First-principles data

With MACE-MPA-0 (machine-learned potential), we obtain for ordered Sn0.2Ge0.8Te (No. 139) a formation energy of -0.1 eV per atom.
With PET-OMat-S (machine-learned potential), we obtain for ZrRu2N3 (P-3m1) a bulk modulus of 290 GPa.